First-principles data

We ran r2SCAN + SOC + Boltzmann transport with a constant mean free path on Heusler LiPd2Ge in Fm-3m (r2SCAN structure) (remark: not checked against measurements; the lattice has imaginary phonons at 295 K in one or more functionals) and found that its orbital magnetoresistance with the field perpendicular to the current (three-axis average, field × mean free path = 100 T nm) is 0.49 %, its orbital magnetoresistance with the field perpendicular to the current (three-axis average, field × mean free path = 1000 T nm) is 18 %, its ordinary (orbital) longitudinal magnetoresistance averaged over three axes at a field–mean-free-path product of 100 T nm is 0.099 % and its ordinary (orbital) longitudinal magnetoresistance averaged over three axes at a field–mean-free-path product of 1000 T nm is 3.8 %.
We ran rev-vdW-DF2//r2SCAN+rVV10 on initially clean NiO(100) with 2.9 nm⁻² of O replaced, each by 2 Cl (lateral cell area of 1.38 nm²) (remark: a rebuilt layer, which a real surface needn't reach) and found that its vacuum potential energy step change from the unmodified surface, relative to the deep-slab potential is 1.38 eV.
We ran DFT (PBEsol) on rocksalt MgO with 2 Mg replaced by Be in a supercell of 16 formula units (one special quasirandom structure, (001) film biaxially strained by -1%, space group P1, pseudocubic a ≤ b) (remark: not checked against measurements; includes local shifts around the defects) and found that its average polar displacement of Mg along a is 0.024 Å, its average Mg polar off-centering along b is 0.009 Å, its mean Mg polar displacement along the c axis is 0.030 Å and its formal-charge ionic polarization is 18.9 μC/cm2.
When the aqueous conversion of [Bi(C3H4N2)(OH)(H2O)5]²⁺ (distorted pentagonal bipyramidal, singlet, ligand bound by 1 ring N, protonated at ring N) to [Bi(C3H4N2)(OH)(H2O)4]²⁺ (pentagonal pyramidal, singlet, ligand bound by 1 ring N, protonated at ring N) (balanced by liquid water; ligand, in any protonation state: imidazole) is calculated with LC-ωPBE-D3(BJ)/SMD//B3LYP-D4 with no outer waters (remark: not checked against measurements), the standard ΔG at 25 °C is -11.9 kJ/mol.
We ran HSE06//r2SCAN+rVV10 on Si0.5Ge0.5(100)-(2×1), with one Cl on each dimer atom, after adsorbing 19.6 O per nm² (1.23 nm² cell) (remark: a rebuilt layer, which a real surface needn't reach; one random arrangement of the alloy; r2SCAN+rVV10 missed its lab check on level shifts) and found that its E_VBM − E_vac for the upper half of the slab is -5.98 eV and its E_CBM − E_vac for the slab's top half is -4.46 eV.
We ran r2SCAN+rVV10 on a supported W3 cluster on SiO2(101) in the α-cristobalite phase (NH2 density 4.9 nm⁻²) (remark: the surface is metastable, as it has a lower form; this method missed its lab check; reactions weren't searched for, so a lower one may exist) and found that its energy of the configuration with broken surface bonds relative to the lowest-energy intact one is -0.51 eV.
When GaN (wurtzite), Sc content 41.7% of cation sites ((0001) layer, +2% biaxial strain, one quasi-random Ga28Sc20N48 structure, lowest polarization-inversion path found with no constraint on the path, 48 formula units) is calculated with HSE06 on r2SCAN+rVV10 geometries, the calculated band gap (at the transition state) is 3.19 eV.
We ran ωB97M-V//ωB97X-D3(BJ) on gaseous PH2(NHtBu) (name: (tert-butylamino)phosphine) (remark: not checked against measurements) and found that its IE_v is 8.96 eV and its adiabatic ionisation energy is 7.92 eV.